First-principles data

Task: estimate the r2SCAN+rVV10//rev-vdW-DF2 result for the surface reaction CHCHCHCH_ads → CHCHCH_ads + CH_ads on Ni₂Al₃(101̄1), Al termination (remark: not checked against measurements).
Answer: reaction energy relative to isolated adsorbed species, without coadsorbate interactions -1.69 eV

Q: What does RPBE//rev-vdW-DF2 give for SiClI₂* → SiI₂* + Cl* on Si/Ti-terminated Ti₅Si₃(0001) (remark: not checked against measurements; the program warned about an electronic state)?
A: The reaction energy relative to isolated adsorbed species, without coadsorbate interactions is -1.32 eV.

Task: estimate the r2SCAN+rVV10//rev-vdW-DF2 result for the loss of one H atom from adsorbed N₂H₄ to the Rh(211) surface, leaving NH₂NH* and H*, at a CH₂CHCH₂ precoverage of 2.8 per nm² (1.07 nm² of surface per periodic cell) (remark: not checked against measurements; the layer rearranges into a higher form than its reference, and a lower one may exist; the slab's lower magnetic state isn't used).
Answer: reaction energy relative to isolated adsorbed species, without coadsorbate interactions -0.28 eV

Q: What does RPBE//rev-vdW-DF2 give for the reaction Zr(N(CH3)2)3(Cp)* → Zr(N(CH3)2)3* + (Cp)* on Al-terminated D023-ZrAl3(110) (remark: this method puts whole depositions too far uphill)?
A: The reaction energy relative to isolated adsorbed species, without coadsorbate interactions is -0.85 eV.

Q: What does optB88-vdW//rev-vdW-DF2 give for the reaction Ti(CH3)2(Cp)* → Ti(CH3)2* + (Cp)* on N/Ti-terminated TiN(100) (remark: this method puts whole depositions too far uphill)?
A: The reaction energy relative to isolated adsorbed species, without coadsorbate interactions is 1.12 eV.

Task: estimate the HSE06-D3(BJ)//r2SCAN+rVV10 with a ωB97M-V cluster correction result for the reaction Ga(CH3)2* + H* → GaCH3* + CH4(g) (elimination from an adsorbed fragment; the group's CH3 leaves with the other site's H, and its Ga atom bonds to that site) at neighbouring atoms of two dimers in one row (Si-Ga(CH3)2 and Si-H) on Si(001) 2x1 (rest of the surface covered with H) (calculated in a cell of 2.36 square nanometers) (remark: not checked against measurements).
Answer: reaction energy to the separated products 0.59 eV, ΔE_rxn to the adsorbed products, prior to product desorption 0.43 eV and ΔE for desorption of the volatile product 0.15 eV

Q: What does RPBE//rev-vdW-DF2 give for the surface reaction Ir(CH₂CHCH₂)(CO)₃(ads) + O(ads) → Ir(CO)₃(ads) + CH₂CH(CH₂)O(ads) on Ir(100) (remark: this method puts whole depositions too far uphill)?
A: The reaction energy relative to isolated adsorbed species, without coadsorbate interactions is -0.29 eV.

Q: What does rev-vdW-DF2//r2SCAN+rVV10 give for the ligand transfer F* + HCl → Cl* + HF, which hands Cl to the added Ga atom (originally bonded to 6 F) on GaF3(01-12) with one added GaF3 unit (2.01 nm² cell) (remark: not checked against measurements; a surface atom is also pulled from its site)?
A: The ΔE from separated reactants to adsorbed products, prior to desorption is -1.39 eV.

Q: What does rev-vdW-DF2 give for the reaction Al(acac)(CH3)* → Al(acac)* + CH3* on Al/Ru-terminated RuAl(110) (acac: acetylacetonate) (remark: this method puts whole depositions too far uphill)?
A: The reaction energy relative to isolated adsorbed species, without coadsorbate interactions is 0.44 eV.

Task: estimate the r2SCAN+rVV10//rev-vdW-DF2 result for the reaction Ru(cyclo[C(CHCH3)CHCHCHCH])* → Ru* + cyclo[C(CHCH3)CHCHCHCH]* on Ru/Si-terminated CsCl-type RuSi(110) precovered with 12.3 Si per nm² (0.97 nm² of surface per periodic cell) (remark: this method puts whole depositions too far uphill; the surface itself rearranges).
Answer: reaction energy relative to isolated adsorbed species, without coadsorbate interactions -0.18 eV

Task: estimate the optB88-vdW//rev-vdW-DF2 result for the elementary reaction MoCl₄(ads) + SiI₃(ads) → MoCl₃(ads) + SiClI₃(ads) on Mo/Si-terminated tetr-MoSi₂(110) (remark: this method puts whole depositions too far uphill).
Answer: reaction energy relative to isolated adsorbed species, without coadsorbate interactions 0.82 eV

Task: estimate the rev-vdW-DF2 result for the reaction Al(N(CH3)2)(Me-amd)* → Al(Me-amd)* + N(CH3)2* on Al-terminated NiAl(100) (Me-amd: N,N'-dimethylacetamidinate) (remark: this method puts whole depositions too far uphill).
Answer: reaction energy relative to isolated adsorbed species, without coadsorbate interactions -0.25 eV

Task: estimate the r2SCAN+rVV10//rev-vdW-DF2 result for the reaction Al(N(CH3)2)(Me-amd)* → Al(N(CH3)2)* + Me-amd* on Al/Cu-terminated θ-CuAl2(101) (Me-amd: N,N'-dimethylacetamidinate) (remark: this method puts whole depositions too far uphill).
Answer: reaction energy relative to isolated adsorbed species, without coadsorbate interactions 0.45 eV

Q: What does rev-vdW-DF2 give for the reaction CH3CH2OH* → CH2CH2OH* + H* on Mo(110) precovered with 8.9 Cl per nm² (1.12 nm² cell) (remark: not checked against measurements; the layer rearranges into a higher form than its reference, and a lower one may exist)?
A: The reaction energy relative to isolated adsorbed species, without coadsorbate interactions is 1.00 eV.

Q: What does r2SCAN+rVV10//rev-vdW-DF2 give for the reaction ZrF4* + Si* → ZrF3* + SiF* on Si-terminated ZrSi2(021) (axes c < a < b) (remark: this method puts whole depositions too far uphill)?
A: The reaction energy relative to isolated adsorbed species, without coadsorbate interactions is -0.24 eV.

Q: What does HSE06-D3(BJ)//r2SCAN+rVV10 with a CCSD(T) cluster correction give for the reaction O-Si(SiCl3)Cl2* + H2O → O-SiCl2(OH)* + SiHCl3 (co-reactant's ligand exchange; following O-H* + Si2Cl6 → O-Si(SiCl3)Cl2* + HCl; the grafted Si is bonded to one O of the surface; SiCl3 = trichlorosilyl) on α-cristobalite SiO₂(101) with a single-silanol surface concentration of 4.9 × 10¹⁴ cm⁻² (calculated in a cell of 1.63 square nanometers) (remark: not checked against measurements; other bonds change too)?
A: The ΔE_rxn (separated reactants → separated products) is -0.90 eV, the reaction energy ΔEr before product desorption, referenced to the separated reactants is -1.47 eV and the ΔE for desorption of the volatile product is 0.57 eV.

Q: What does rev-vdW-DF2//r2SCAN+rVV10 give for the reaction AsH2* + H* → AsH* + H2(g) (elimination from an adsorbed fragment; the group's H leaves with the other site's H) at two bonded surface atoms (Ge-AsH2 and Ge-H) on H/Ge(110) surface, H-covered everywhere but the reaction site (cell cross-section 1.36 nm² parallel to the surface) (remark: not checked against measurements; the path's product lies well above the lowest)?
A: The reaction energy to the separated products is 1.55 eV, the reaction energy with products still adsorbed is 1.49 eV and the energy cost of desorbing the gaseous product from the surface is 0.05 eV.

Q: What does r2SCAN+rVV10 give for the reaction O-AlMeCl* + O3 → O-AlCl(OOOMe)* (oxidant's insertion; following O-H* + AlMe2Cl → O-AlMeCl* + CH4; the grafted Al is bonded to one O and two OH of the surface) on α-Al₂O₃(0001), hydroxylated, 15.3 bridging OH groups/nm² (cell cross-section 1.37 nm² parallel to the surface) (remark: not checked against measurements)?
A: The E(product) − E(separated reactants) is -3.64 eV and the reaction energy at the most stable site found, from separated reactants to product is -3.80 eV.

Task: estimate the RPBE//rev-vdW-DF2 result for adsorbed Al(C₂H₅)I → adsorbed Al(C₂H₅) + adsorbed I on η2-CuAl(001) with Al/Cu termination, lattice axes labelled so that b < c < a (remark: this method puts whole depositions too far uphill).
Answer: reaction energy relative to isolated adsorbed species, without coadsorbate interactions -0.15 eV

Q: What does rev-vdW-DF2//r2SCAN+rVV10 give for the reaction N-H* + N-Si(NH2)3* → (N)2Si(NH2)2* + NH3 (condensation; following N-H* + SiCl4 → N-SiCl3* + HCl and then N-SiCl3* + NH3 → N-SiCl2(NH2)* + HCl and then N-SiCl2(NH2)* + NH3 → N-SiCl(NH2)2* + HCl and then N-SiCl(NH2)2* + NH3 → N-Si(NH2)3* + HCl; the grafted Si is bonded to one NH of the surface) on β-Si₃N₄(0001) (NH₂: 6.0/nm², NH: 6.0/nm²) (calculated in a cell of 1.50 square nanometers) (remark: not checked against measurements; the by-product is still bonded)?
A: The ΔE_rxn to the adsorbed products, prior to product desorption is 1.64 eV.

Task: estimate the RPBE//rev-vdW-DF2 result for the reaction N2H4* → 2 NH2* on Ru(0001) precovered with 1.3 dmbd per nm² (1.59 nm² cell, dmbd: 2,3-dimethylbutadiene) (remark: not checked against measurements).
Answer: reaction energy relative to isolated adsorbed species, without coadsorbate interactions -1.60 eV

Q: What does rev-vdW-DF2 on r2SCAN+rVV10 geometries give for the reaction La-O + NH3 → La-NH2 + H-O of one molecule with one La-O bond in La₂O₃ (amorphous) (single representative site, r(La–O) = 2.36 Å, 6 O on the attacked La, 4 La on the leaving O, angles to the bond 100°/120°/133°) (remark: the same calculation in r2SCAN+rVV10 missed its lab check on reaction energies; a learned potential made the glass; other bonds change too; the search is unsure in glasses with a metal; the attacked bond doesn't fully break)?
A: The ΔEr with respect to the isolated gas molecule and the empty glass host (exothermic if < 0) is 0.53 eV.

Q: What does rev-vdW-DF2 give for the dissociation of adsorbed CH₃C(CH)NCHCH into adsorbed CH₃CCH and CHCHN on Ni/Si-terminated NiSi(010) (lattice parameters b < a < c) (remark: not checked against measurements)?
A: The reaction energy relative to isolated adsorbed species, without coadsorbate interactions is -0.16 eV.

Task: estimate the r2SCAN+rVV10 result for the reaction Si-C + HBr → Si-Br + H-C of one molecule with one Si-C bond in H-free amorphous silicon oxycarbide with 9 at.% C (Si₄₂C₁₀O₆₄ model) (one representative site: d(Si–C) = 1.85 Å, attacked Si neighbors 3 O + 1 C, leaving C neighbors 4 Si, ∠Si–C–Si = 106°, 114°, 122° from this bond) (remark: this method missed its lab check on reaction energies; the glass is a bond-switching model).
Answer: ΔEr with respect to the isolated gas molecule and the empty glass host (exothermic if < 0) -0.13 eV

Q: What does r2SCAN+rVV10//rev-vdW-DF2 give for CHCHCHCHC* → CHCHC* + C₂H₂* on HfSi(210) (Si-term., b < c < a) (remark: not checked against measurements)?
A: The reaction energy relative to isolated adsorbed species, without coadsorbate interactions is 0.33 eV.

Task: estimate the optB88-vdW//rev-vdW-DF2 result for dissociation of adsorbed SiI₂OC(CH₃)(CHC(CH₃)(O)) into adsorbed acetylacetonate (acac) and adsorbed SiI₂ on the Co/Si-terminated (110) surface of CoSi₂ (acac: acetylacetonate) (remark: not checked against measurements; an adsorbate has partly split).
Answer: reaction energy relative to isolated adsorbed species, without coadsorbate interactions 0.07 eV

Task: estimate the rev-vdW-DF2 result for the NiCl₂* → NiCl* + Cl* step on Ni-terminated δ-Ni₂Si(100), indexed with b < a < c, at an Si precoverage of 13.4 nm⁻² (1.05 nm² of surface per periodic cell) (remark: this method puts whole depositions too far uphill; the surface itself rearranges; it may split as it lands).
Answer: reaction energy relative to isolated adsorbed species, without coadsorbate interactions -0.64 eV

Task: estimate the rev-vdW-DF2 result for the elementary step CCHCHC(O)CCHCHC* + * → CCHCHCCCHCHC* + O* on Pt(111) (remark: not checked against measurements).
Answer: reaction energy relative to isolated adsorbed species, without coadsorbate interactions 0.35 eV

Task: estimate the rev-vdW-DF2 result for the reaction Hf(NH2)Br* → HfBr* + NH2* on Hf/N-terminated HfN(100) (remark: this method puts whole depositions too far uphill).
Answer: reaction energy relative to isolated adsorbed species, without coadsorbate interactions 1.46 eV